Simulation summary

hexagonal La6Pt4CuAuIn6 (space group P-62m) was studied in r2SCAN+rVV10+SOC (remark: doubtful: it includes the strain energy of another functional's geometry), where its mixing enthalpy with respect to P-62m La3Pt2CuIn3 and P-62m La3Pt2AuIn3 equals 1.321 meV per atom.